Calculated properties

Ag2HgSnTeSe3 (P1, No. 1) by r²SCAN+rVV10 → volume 28.3 Å³/atom